Calculated properties

## the aqueous cleavage of the Si-O bond of Si(OSiH3)F2-OSiH3 (a cluster model of SiO2) by HF2⁻, 2 further explicit waters, etchant at 1 mol/L, associative path
ωB97M-V/SMD//B3LYP-D4 results
remark: this method missed its lab check
Gibbs energy of the reactant complex relative to the separated reactants (25 °C): 18.4 kJ/mol
Gibbs energy of the first transition state relative to the separated reactants (Si-F forms, 25 °C): 19.6 kJ/mol
Gibbs energy of the first intermediate relative to the separated reactants (adduct, 25 °C): 0.8 kJ/mol
Gibbs energy of the second transition state relative to the separated reactants (Si-F forms and H transfer, 25 °C): 25.6 kJ/mol
Gibbs energy of the second intermediate relative to the separated reactants (adduct, 25 °C): 19.4 kJ/mol
Gibbs energy of the third intermediate relative to the separated reactants (adduct, 25 °C): -7.2 kJ/mol

## amorphous In-Ga oxide (In:Ga = 1:5), O atom (neighbours Ga at 1.85 Å (which has 4 O), Ga at 1.96 Å (4 O), Ga at 1.97 Å (4 O); 1.74 Å from the defect) at an O vacancy with one H 3.0 Å away (charge 0; as H on metal; the missing O was bonded to 3 Ga; the metals nearest to the vacant site are Ga at 1.6 Å, Ga at 1.8 Å, Ga at 2.2 Å, Ga at 3.5 Å and Ga at 3.5 Å)
HSE06 on r2SCAN geometries results
remark: not checked against measurements; a learned potential made the glass; this form is never the stable one in HSE06
isotropic ¹⁷O hyperfine coupling: -105 MHz
principal ¹⁷O hyperfine value (smallest in size): -94.0 MHz
principal ¹⁷O hyperfine value (middle in size): -94.0 MHz
principal ¹⁷O hyperfine value (largest in size): -128 MHz

## amorphous phase of In-Ga-Zn-O with 1:3:2 cation stoichiometry, Zn atom (bonded to 4 O; to 5 O without the defect; 2.74 Å from the defect) at interstitial H (charge -1; as a hydroxyl; nearest metals Ga at 2.3 Å, Zn at 2.4 Å, Zn at 2.7 Å, In at 2.8 Å and Ga at 2.8 Å)
HSE06 on r2SCAN geometries results
remark: such values missed their lab check; a learned potential made the glass; metals trap two of the electrons, and in HSE06 such forms are almost never as stable as charge +1; includes a lasting rearrangement of the glass
quadrupole coupling C_Q of ⁶⁷Zn: 19.8 MHz

## GeO₂ (amorphous), reaction Ge-O + HBr → Ge-Br + H-O of one molecule with one Ge-O bond, at one 1.76 Å bond picked as typical, with the attacked Ge bonded to 4 O, and the leaving O to 2 Ge at an angle of 116° to the bond
r2SCAN on r2SCAN+rVV10 geometries results
remark: the same calculation in r2SCAN+rVV10 missed its lab check on reaction energies; a learned potential made the glass; the attacked bond doesn't fully break
reaction energy (from the free gas and the empty glass, negative if favourable): 0.77 eV

## AlN, Sb incorporated on the N sublattice (Sb_N), net spin 0 μB at charge +4 and 1 μB at charge +3, in a metastable form at charge +3
hybrid DFT (HSE06) results
remark: one charge is never the lowest (negative U); the spin is unsure; a lower electronic state was found; an unsure charge correction; such barriers missed their lab check, and real ones can be far lower
classical capture barrier from the configuration-coordinate curves (hole capture at charge +3): 0.06 eV
Marcus capture barrier (hole capture at charge +3): 0.10 eV

## unpassivated InP(110) surface, etch step *InCl2 + Cl2(g) → *InCl2-Cl + Cl (on 1 P), where Cl is shared with In (Cl2 splitting its Cl-Cl bond; once the site has reacted with 2 Cl2), 1.47 nm² cell
r2SCAN+rVV10 results
remark: the reference surface relaxed to a lower form; the saddle covers only a later part of the step
zero-point correction to the activation barrier (from the start of the path): -0.01 eV
zero-point correction to the transition-state energy (relative to the separated reactants): 0.02 eV

## cleavage of bromine from surface-bound MoO₂Br₂, with MoO₂Br and Br both staying adsorbed, on Mo₅Si₃(110) terminated by silicon
harmonic transition-state theory on r2SCAN+rVV10//rev-vdW-DF2 results
remark: the same calculation in rev-vdW-DF2 missed its lab check on barriers; the barrier may be too low, as DFT didn't follow the whole path; it probably has a faster way to split
log10 of the forward rate constant in s⁻¹ (200 °C): 7.1
log10 of the forward rate constant in s⁻¹ (300 °C): 8.2
log10 of the forward rate constant in s⁻¹ (400 °C): 9.0
log10 of the backward rate constant in s⁻¹ (300 °C, per site at unit coverages): 1.2
log10 of the reaction probability per collision from the gas (300 °C): 0.0

## amorphous In-Ga mixed oxide with a molar In-to-Ga ratio of 2:1, O atom (bonded to 2 In and 1 Ga; 3.21 Å from the defect) at an O vacancy (charge 0; the missing O was bonded to 4 In; nearest metals In at 1.8 Å, In at 2.1 Å, In at 2.3 Å, In at 2.7 Å and Ga at 3.7 Å)
HSE06 on r2SCAN geometries results
remark: such values missed their lab check; a learned potential made the glass
quadrupole coupling C_Q of ¹⁷O: 5.17 MHz

## Si(100)-(2×1):H (one H on each dimer atom) after adsorbing 5.1 HF per nm², 1.18 nm² cell
r2SCAN+rVV10 results
remark: a rebuilt layer, which a real surface needn't reach
mean Bader charge before the modification (lifted surface Si bonded to 3 F of the added atoms): 0.68 e
mean Bader charge after the modification (lifted surface Si bonded to 3 F of the added atoms): 2.12 e
mean length of the intact back bonds to Si before the modification (lifted surface Si bonded to 3 F of the added atoms): 2.408 Å
mean length of the intact back bonds to Si after the modification (lifted surface Si bonded to 3 F of the added atoms): 2.326 Å

## product complex of the gas-phase ligand exchange ReCl5 + SiH3N(CH3)2 → Re(N(CH3)2)Cl4 + SiH3Cl, triplet
ωB97X-D3(BJ) results
Si-Cl distance (bond that the reaction forms): 2.07 Å
Si-Cl Mayer bond order (bond that the reaction forms): 1.05

## MgSiO₃ (amorphous), one Ar atom, at one cell's lowest site, centred 2.27 Å from the nearest atom of the undisturbed glass, closest contact Ar to O 2.66 Å
PBE0-D3(BJ) on r2SCAN+rVV10 geometries results
remark: not checked against measurements; a learned potential made the glass
solution energy (from the free gas, negative if bound): 0.74 eV

## reaction 2 Co(acac)3(g) + 9 Al(CH3)3(g) → Co2Al9(s) + 9/2 CH3CHCH2(g) + 15/2 C2H4(g) + 12 CO(g) + 33/2 CH4(g), acac: acetylacetonate
RPBE//rev-vdW-DF2 results
remark: this method missed its lab check, putting depositions too far uphill
electronic reaction energy: 3.83 eV
reaction free energy with each gas at 1 bar (200 °C): -15.91 eV
reaction free energy with each gas at 1 bar (300 °C): -19.71 eV
reaction free energy with each gas at 1 bar (400 °C): -23.44 eV

## interfacial diffusion of Ga at the Cu(111)/β-Si₃N₄(0001) coincidence interface, matched at 9:1 surface cells, rotated by 0°, Si3N4 strained by -0.3% and -0.3%
DFT-PBEsol results
remark: the same calculation in r2SCAN missed its lab check; an idealized interface
energy of the substitutional Ga above the most stable state of Ga there: 0.00 eV
energy of the pair of substitutional Ga and a vacancy on Cu sites above the most stable state of Ga there: 0.77 eV
energy of the Ga interstitial or interstitialcy above the most stable state of Ga there: 0.63 eV

## P diffusion along the coincidence interface of Mo(001) with TiN(001), matched at 8:9 surface cells, rotated by 45°, TiN strained by -0.7% and -0.7%
RPBE results
remark: the same calculation in r2SCAN missed its lab check; an idealized interface
energy of the substitutional P above the most stable state of P there: 0.00 eV
energy of the pair of substitutional P and a vacancy on Mo sites above the most stable state of P there: 0.52 eV
energy of the P interstitial or interstitialcy above the most stable state of P there: 1.03 eV

## gaseous SiCpCl, name: chloro(cyclopentadienyl)silicon
binary-encounter-Bethe (BEB) theory on G0W0 levels//ωB97X-D3(BJ) results
remark: not checked against measurements
electron-impact ionization rate coefficient (Maxwellian electrons, kT = 2 eV): 7.4e-16 m³/s
electron-impact ionization rate coefficient (Maxwellian electrons, kT = 3 eV): 5.3e-15 m³/s
electron-impact ionization rate coefficient (Maxwellian electrons, kT = 5 eV): 3.1e-14 m³/s
electron-impact ionization rate coefficient (Maxwellian electrons, kT = 10 eV): 1.5e-13 m³/s

## InGaZnO₄ quenched into the amorphous state at 3 K ps⁻¹, O atom (bonded to 1 In, 1 Ga and 1 Zn; 3.15 Å from the defect) at interstitial H (charge -1; as H on metal; nearest metals In at 1.8 Å, Zn at 2.5 Å, Ga at 2.9 Å, In at 3.1 Å and Ga at 3.1 Å)
DFT (r2SCAN) results
remark: such values missed their lab check; a learned potential made the glass; usually not the lowest form at this charge; includes a lasting rearrangement of the glass
quadrupole coupling C_Q of ¹⁷O: 6.03 MHz
field-gradient asymmetry η: 0.43

## w-Al₀.₇₅Sc₀.₂₅N with 6.25% Hf and 2.08% compensating vacancies on the cation sublattice, (0001) film at -2% biaxial strain, one quasi-random Al32Sc12Hf3N48 cell, uniform polarization reversal through the layered hexagonal structure
DFT (LDA) results
remark: the same calculation in r2SCAN+rVV10 missed its lab check; real films switch at far lower fields
intrinsic coercive field from the path's steepest slope (forward): 25.1 MV/cm
intrinsic coercive field from the path's steepest slope (backward): 24.8 MV/cm

## interstitial H in the near-interface region of the HfO₂/GaN(0001) system, 4.6 Å into the amorphous HfO2 from interface 2, the N face, (000-1), of GaN against HfO2, bonded to 1 O at charge +1, bonded to 3 Hf at charge -1
hybrid DFT (HSE06) results
remark: one site in one model; the H stays a proton, with its electrons on the stack's own atoms; not converged with the cell's size; this method missed its lab check
effective correlation energy U (charge 0): -1.92 eV

## arsenic vacancy near the Al₂O₃/In₀.₅Ga₀.₅As(110) interface, 5.0 Å into the In0.5Ga0.5As from interface 1, the upper (110) face of In0.5Ga0.5As against Al2O3, at a site bonded to 2 Ga + 2 In, Fermi level at the VBM of In0.5Ga0.5As, against grey As
HISS results
remark: one site in one model; includes a wider rearrangement of the stack; not converged with the cell's size; not checked against measurements
formation energy (charge -2): 5.29 eV
formation energy (charge -3): 6.28 eV

## low quartz (SiO₂), C–vacancy complex (C_Si–V_O), net spin 0 μB at charge -2 and 1 μB at charge -3, in a metastable form at charge -2
HISS results
remark: it has rearranged away from the named sites; an unsure charge correction; one vibration describes it poorly; from an extrapolated curve; such values missed their lab check
Huang Rhys factor (charge -3, from the geometry of charge -2): 210

## surface reaction HCO_ads → CH_ads + O_ads on single-crystal Rh(100)
RPBE//rev-vdW-DF2 results
remark: not checked against measurements
reaction energy (each species adsorbed separately): -0.12 eV

## Zr substituting for one Si atom in the top layer of the Ni/Si-terminated NiSi(010) surface, axes b < a < c
rev-vdW-DF2 results
height of Zr above the clean surface's top atoms: 0.36 Å
displacement of Zr from the lattice site: 0.59 Å
distance from Zr to the nearest Ni: 2.50 Å
distance from Zr to the nearest Si: 2.90 Å
Bader charge of Zr: 1.35 e
largest displacement of a host atom: 0.19 Å

## CuAu-type InGaAs₂, Si–vacancy complex (Si_In–V_In), In and Ga in alternate (001) planes (the real alloy is mostly random), charge -1, Cs symmetry, local vibrational mode: the 3rd highest of 3
DFT (r2SCAN) results
remark: a nearby empty level may soften the modes too much
harmonic wavenumber: 335 cm-1
harmonic wavenumber (64-site cell, one k-point): 347 cm-1
harmonic wavenumber (³⁰Si in place of ²⁸Si at the defect's Si): 326 cm-1

## Ir(CH2CHCH) adsorbed on Al/Ir-terminated IrAl(110) precovered with 5.9 Al(CH3) per nm², 1.02 nm² cell
rev-vdW-DF2 results
remark: the layer rearranges into a higher form than its reference, and a lower one may exist; an adsorbed state may be short-lived
shortest bond from adsorbate Ir to surface Al: 2.44 Å
shortest bond from adsorbate Ir to surface Ir: 2.82 Å
shortest bond from adsorbate C to surface Ir: 2.05 Å
longest Ir-C bond length within the adsorbate: 2.21 Å
longest C-H bond length within the adsorbate: 1.10 Å
longest C-C bond length within the adsorbate: 1.44 Å

## reaction TiCpCl3* → TiCpCl2* + Cl* on Si-terminated C54-TiSi2(111) precovered with 3.7 N(CH3)2 per nm², 1.36 nm² cell
rev-vdW-DF2 results
remark: this method missed its lab check on clean surfaces' barriers; the layer rearranges into a higher form than its reference, and a lower one may exist; it binds differently on the clean surface
energy of the transition state less that on the clean surface, both relative to the gas: 0.84 eV

## gaseous AsCl2(OtBu), name: (tert-butoxy)dichloroarsine
binary-encounter-Bethe (BEB) theory on G0W0 levels//ωB97X-D3(BJ) results
remark: not checked against measurements
electron energy at the peak of the ionization cross section: 72 eV

## amorphous Ti₆₀N₁₅O₂₅ (a-Ti₆₀N₁₅O₂₅), melt-quenched
DFT-PBEsol results
remark: a learned potential made the glass
density: 4.79 g/cm³

## gaseous TiCl2(NEt2), name: dichloro(diethylamido)titanium
G0W0@ωB97X-D3(BJ)//ωB97X-D3(BJ) results
remark: not checked against measurements
binding energy of occupied level 13 (counted from the highest, with levels of like energy grouped): 14.9 eV
binding energy of occupied level 14 (counted from the highest, with levels of like energy grouped): 16.6 eV
binding energy of occupied level 15 (counted from the highest, with levels of like energy grouped): 16.9 eV
binding energy of occupied level 16 (counted from the highest, with levels of like energy grouped): 19.2 eV
binding energy of occupied level 17 (counted from the highest, with levels of like energy grouped): 21.4 eV
binding energy of occupied level 18 (counted from the highest, with levels of like energy grouped): 23.3 eV

## CH3CH2O adsorbed on Ir(111) precovered with 2.9 PF3 per nm², 1.03 nm² cell
rev-vdW-DF2 results
net Bader charge on the adsorbate: -0.36 e
work function change on adsorption: -0.53 eV
highest harmonic wavenumber of the adsorbate: 3021 cm-1

## amorphous phase of In-Ga-Zn-O with 2:1:1 cation stoichiometry, hydroxyl's O at interstitial H (charge -1; with two electrons trapped on metals)
r2SCAN ΔSCF results
remark: a learned potential made the glass; without the cell's charged background, about 0.2 eV higher per unit of positive charge; most sites may ionize in a larger cell; some sites aren't minima in HSE06; most sites include a lasting rearrangement of the glass; most sites are probably less stable than at charge +1
core-level O 1s binding-energy shift (relative to its element's mean in the defect-free film, mean over the 4 sites where it's bonded to 1 In, 1 Ga and 1 Zn): 1.84 eV
core-level O 1s binding-energy shift (relative to its element's mean in the defect-free film, mean over the 4 sites where it's bonded to 1 In and 2 Zn): 0.72 eV

## N on O's site near the interface of amorphous HfO2 on amorphous InGa3Zn2O8, 0.1 Å into the amorphous InGa3Zn2O8 from interface 1, at a site bonded to 2 Hf + 1 In
TASK results
remark: one site in one model; includes a wider rearrangement of the stack; not converged with the cell's size; the same calculation in HSE06 missed its lab check
effective correlation energy U (charge +4): -0.61 eV
effective correlation energy U (charge +3): 1.66 eV

## Cl migration along the Σ5 (310)[001] symmetric tilt grain boundary in fcc Cu
RPBE results
remark: the same calculation in r2SCAN missed its lab check
segregation energy from its most stable site in bulk Cu (negative if bound): -1.15 eV